DFT results

hexagonal ScRuGe (space group P-62m, #189), (11-21)-oriented surface; PET-MAD; energy of the N2 dissociation transition state, optimised and evaluated with a machine-learned interatomic potential 0.51 eV; MLIP molecular adsorption energy of N2 (MLIP-relaxed structures) -0.99 eV; MLIP energy of adjacent coadsorbed N2 fragments (MLIP-relaxed structures) -1.00 eV
rhombohedral Ca3Ni7Be2 (space group R-3m, #166), (0001)-oriented surface; PET-MAD; energy of the N2 dissociation transition state, optimised and evaluated with a machine-learned interatomic potential -0.41 eV; MLIP molecular adsorption energy of N2 (MLIP-relaxed structures) -1.53 eV; MLIP energy of adjacent coadsorbed N2 fragments (MLIP-relaxed structures) -1.07 eV
Gd2Ni2Al (space group Immm), (100) surface; PET-MAD; energy of the N2 dissociation transition state, optimised and evaluated with a machine-learned interatomic potential 0.46 eV; MLIP molecular adsorption energy of N2 (MLIP-relaxed structures) -0.82 eV; MLIP energy of adjacent coadsorbed N2 fragments (MLIP-relaxed structures) -1.82 eV
rhombohedral Li3Ba3Cu2P2 (space group R3m, #160), (0001)-oriented surface; PET-MAD; energy of the N2 dissociation transition state, optimised and evaluated with a machine-learned interatomic potential 1.23 eV; MLIP molecular adsorption energy of N2 (MLIP-relaxed structures) -0.52 eV; MLIP energy of adjacent coadsorbed N2 fragments (MLIP-relaxed structures) 0.95 eV
o-ScRuSi, (101)-oriented surface; PET-MAD; energy of the N2 dissociation transition state, optimised and evaluated with a machine-learned interatomic potential 0.15 eV; MLIP molecular adsorption energy of N2 (MLIP-relaxed structures) -1.32 eV; MLIP energy of adjacent coadsorbed N2 fragments (MLIP-relaxed structures) -0.57 eV
tetragonal CaRu2P2 (space group I4/mmm, #139), (001)-oriented surface; PET-MAD; energy of the N2 dissociation transition state, optimised and evaluated with a machine-learned interatomic potential 3.29 eV; MLIP molecular adsorption energy of N2 (MLIP-relaxed structures) -0.41 eV; MLIP energy of adjacent coadsorbed N2 fragments (MLIP-relaxed structures) 2.11 eV
hexagonal NaRu6P4 (space group P-6m2, #187), (10-11)-oriented surface; PET-MAD; energy of the N2 dissociation transition state, optimised and evaluated with a machine-learned interatomic potential 0.36 eV; MLIP molecular adsorption energy of N2 (MLIP-relaxed structures) -1.09 eV; MLIP energy of adjacent coadsorbed N2 fragments (MLIP-relaxed structures) -0.28 eV